At the LAK on r2SCAN geometries level, Si3Ge:In (P-4m2, [In] = 1.9×10²⁰ cm⁻³, 0.521% of Si sites) (ordered alloy host, neutral dopants in a periodic supercell, site with 2 Si and 2 Ge neighbors, lattice fixed at undoped r2SCAN values, C2v site, without spin-orbit coupling) (remark: the same calculation in HSE06 missed its lab check; another form is close in energy, and other methods may prefer it) shows an optical effective mass along c (undoped host with as many holes in rigid bands) of 0.326 m_e and an optical effective mass perpendicular to c (undoped host with as many holes in rigid bands) of 0.330 m_e.

At the HSE06 on r2SCAN geometries level, GaAlAs2:Si (P-4m2, 12.5% of Ga sites, [Si] = 1.4×10²¹ cm⁻³) (ordered alloy supercell, periodic charge-neutral doping, pristine r2SCAN lattice constants, SOC not included) (remark: this method missed its lab check) shows an optical effective mass along c (undoped host with as many electrons in rigid bands) of 0.390 m_e and an optical effective mass perpendicular to c (undoped host with as many electrons in rigid bands) of 0.341 m_e.